Compound; Symmetry; Case; Functional; Remark; Energy of formation [eV/atom]
RhCo3; Pm-3m; -; DFT (PBEsol); doubtful: it includes the strain energy of another functional's geometry; 0.1
CaSn2AsBi; P3m1; -; PET-OMAD-S (machine-learned potential); -; -0.3
AuAg4; R-3m; -; PET-OMAD-S (machine-learned potential); -; 0.0
YAl2Cu3O6; C2/m; -; DFT (LDA); doubtful: it includes the strain energy of another functional's geometry; -2.4
Li10Pr2Fe; Fmmm; -; DFT (PBE); -; 0.2
LaSc2S4I; P4/mmm; -; DFT (PBE); -; -1.8
RuCoNi2; R3m; -; MACE-MPA-0 (machine-learned potential); -; 0.2
In2PAs; P213; -; DFT (PBE); -; -0.1
TlY2CuS4; Cmcm; -; DFT (PBE); doubtful: it includes the strain energy of another functional's geometry; -1.5
HfNbCN; R3m; -; MACE-MPA-0 (machine-learned potential); -; -1.1
In2GaAlN4; P3m1; -; SevenNet-l3i5 (machine-learned potential); -; -0.4
Ge2SbGaTe5; P3m1; -; RPBE; doubtful: it includes the strain energy of another functional's geometry; -0.1
FePtGeSi; P21; -; PET-OMat-S (machine-learned potential); -; -0.3
CaZnSeTe; R3m; -; vdW-DF-cx; -; -1.0
Mo2SSe3; P-3m1; P-3m1 atomic arrangement with 5% mixed pairs; DFT (LDA); doubtful: it includes the strain energy of another functional's geometry; -0.8
CdMg3Te4; Cm; -; PET-OMat-S (machine-learned potential); -; -0.8